First-principles data

| formula | space group | case | method | remark | energy of substitution [eV] |
|---|---|---|---|---|---|
| byströmite (magnesium antimonate) | - | substitutional chlorine impurity at the oxygen site (Cl(O)) (site 1 of 2), 1 in 24 | r²SCAN | - | 4.49 |
| LaAu | #63 | substitutional lithium impurity at the gold site (Li(Au)), under -0.5% of biaxial strain in the (001) plane, 1 in 12 | vdW-DF | doubtful: it includes the strain energy of another functional's geometry | 1.86 |
| In4SbP3 | #215 | substitutional sulfur impurity at the phosphorus site (S(P)), 1 in 12 | GGA-PBEsol | - | -0.14 |
| ScAlN2 | #164 | substitutional tin impurity at the scandium site (Sn(Sc)) (site 1 of 2), 1 in 12 | GGA-PBE | - | 5.29 |
| SnPtTe4 | P2/m | Ga substituting for Sn, 1 in 4 | optB88-vdW | doubtful: it includes the strain energy of another functional's geometry | -0.22 |
| Pt2Ga3 | #164 | substitutional gold impurity at the platinum site (Au(Pt)), 1 in 12 | GGA-PBE | doubtful: it includes the strain energy of another functional's geometry | 1.06 |
| MgAuGa | #157 | substitutional copper impurity at the gold site (Cu(Au)) (next to 6 Ga and 3 Mg), 1 in 9 | DFT-LDA | doubtful: it includes the strain energy of another functional's geometry | 0.63 |
| BiSbSe2I2 | #31 | substitutional arsenic impurity at the selenium site (As(Se)) (next to 1 Bi and 2 Sb), 1 in 8 | PBE+D3(BJ) | - | 1.52 |
| YAl2 (yttrium dialuminide) | #227 | substitutional germanium impurity at the aluminum site (Ge(Al)), 1 in 16 | DFT-LDA | - | -0.19 |
| Al3PAs2 | #44 | substitutional carbon impurity at the phosphorus site (C(P)), 1 in 5 | GGA-PBE | doubtful: it includes the strain energy of another functional's geometry | 2.50 |
| MoSSe | #160 | substitutional phosphorus impurity at the sulfur site (P(S)), under -3% of biaxial strain in the (0001) plane (on the ordered crystal's own axes), 1 in 12 | DFT-LDA | doubtful: it includes the strain energy of another functional's geometry | 1.92 |
| Al4Sb3As | #215 | substitutional tellurium impurity at the antimony site (Te(Sb)), 1 in 12 | AM05 | doubtful: it includes the strain energy of another functional's geometry | 0.44 |
| YF3 (yttrium(III) fluoride) | #221 | substitutional hafnium impurity at the yttrium site (Hf(Y)), 1 in 8 | vdW-DF2 | doubtful: it includes the strain energy of another functional's geometry | 3.91 |
| hexagonal titanium diboride | - | substitutional scandium impurity at the titanium site (Sc(Ti)), 1 in 8 | r²SCAN | - | 0.67 |
| TaNbAl6 | #65 | substitutional hafnium impurity at the niobium site (Hf(Nb)), under -0.75% of biaxial strain in the (010) plane ({001} on the underlying tetragonal axes), 1 in 4 | GGA-PBE | doubtful: it includes the strain energy of another functional's geometry | 0.16 |
| Sn3Si3CGe5 | #156 | substitutional antimony impurity at the germanium site (Sb(Ge)) (site 3 of 5), 1 in 15 | GGA-PBEsol | - | 0.86 |